Simulation summary

With r2SCAN+rVV10, we obtain for the band of the skeletal bend at C bonded to two C, O and Ru (mixed with the skeletal bend at C bonded to two C and O; the 3rd highest in wavenumber of 4 such; one mode per cell) at the reacting site after the step Cu(acac)2 → Cu(acac)* + acac* on bare ruthenium (0001) substrate (cell area 1.0 nm²) (remark: the product may have lower forms) a weight of the assigned motion in the band of 26 %.
With r2SCAN+rVV10, we obtain for the band of the rock of CH3 bonded to C (mixed with the C-O stretch of O bonded to C and Hf; the 2nd highest in wavenumber of 5 such; 2 modes per cell) at the reacting site after the step O-H* + Hf(OiPr)4 → O-Hf(OiPr)3* + iPrOH on low-cristobalite SiO₂(101) (single-silanol coverage: 4.9 nm⁻²) (cell area 1.6 nm²) (remark: the product may have lower forms) a weight of the assigned motion in the band of 62 %.
Calculations on the band of the wag of CH2 bonded to C and N (mixed with the umbrella of CH3 bonded to C; 4 modes per cell) at the reacting site after the step Hf(NEtMe)4 → Hf(NEtMe)3* + NEtMe* on clean germanium (100) surface with p(2×2) dimer buckling (cell area 1.3 nm²) with r2SCAN+rVV10 (remark: the product may have lower forms) yield a weight of the assigned motion in the band of 59 %.
Calculations on the band of the rock of SiH2 bonded to Cl and Ge (one mode per cell) at the reacting site after the step SiH3Cl(g) → SiH2Cl* + H* (at the two atoms of one dimer (bare Si and bare Ge)) on pristine Si(001)(2×1) (cell area 2.4 nm²) with r2SCAN+rVV10 (remark: the product may have lower forms) yield a weight of the assigned motion in the band of 80 %.
Calculations on the band of the bend of OH bonded to Hf (one mode per cell) at the reacting site after the step O-H* + RuCp2 → O-Ru(C5H5)* + CpH on hydroxylated m-HfO₂(1̄11) with 2.3 terminal and 2.3 bridging OH groups per nm² (cell area 1.3 nm²) with r2SCAN+rVV10 (remark: the product may have lower forms) yield a weight of the assigned motion in the band of 78 %.
With r2SCAN+rVV10, we obtain for the band of the rock of CH3 bonded to Al (the lower in wavenumber of 2 such; 2 modes per cell) at the reacting site before the step O-H* + O-AlMe2* → (O)2AlMe* + CH4 (earlier: AlMe3 monomer binds at O-H and loses Me as CH4) on amorphous InGaZnO4 with 6.9 OH per nm² (1.2 nm² cell) (remark: one small patch, and a learned potential made the glass; noisy force constants) a weight of the assigned motion in the band of 63 %.
Calculations on the band of the bend of CH bonded to two C and Ru (mixed with the C-C stretch of CH bonded to two C and Ru; the 3rd highest in wavenumber of 4 such; 3 modes per cell) at the reacting site after the step N-H* + Ru(EtCp)(dmpd) → N-Ru(EtCp)* + Hdmpd (dmpd = 2,4-dimethylpentadienyl) on β-Si₃N₄(0001) with NH₂ and NH coverages of 6.0 and 6.0 nm⁻² (cell area 1.5 nm²) with r2SCAN+rVV10 (remark: the product may have lower forms) yield a weight of the assigned motion in the band of 55 %.
With r2SCAN+rVV10, we obtain for the band of the umbrella of CH3 bonded to three Mo (mixed with the antisymmetric deformation of CH3 bonded to three Mo; one mode per cell) at the reacting site before the step Me* → CH2* + H* (earlier: Me is adsorbed alone) on bare molybdenum (110) substrate (cell area 1.1 nm²) a weight of the assigned motion in the band of 78 %.